Calculated properties

SnGe6Pb (P3m1, no. 156), (0001)-plane biaxial strain: +0.75% / LDA / strain normal to the (0001) plane: -0.392 %
Hf2TiC3 (P-3m1), -0.75% biaxial strain in the (0001) plane / PBE / strain normal to the (0001) plane: 0.406 %
SnZn2SiO6 (R3, no. 146), (0001)-plane biaxial strain: +2.4% / r2SCAN / strain normal to the (0001) plane: -1.474 %
CdCl2 (R-3m), +1% biaxial strain in the (0001) plane / PBE+D3(BJ) / strain normal to the (0001) plane: -1.018 %